First-principles data

delta-HAlO$_2$ (space group Pmn2$_1$), at 10 GPa
functional: TPSS
theoretical smallest direct gap: 6.533 eV

Ga4TeSe3 (space group P3m1), +1.5% uniaxial strain along [11-20]
functional: rev-vdW-DF2
remark: doubtful: the gap is so narrow that the bands may be crossed or inverted
theoretical smallest direct gap: 0.110 eV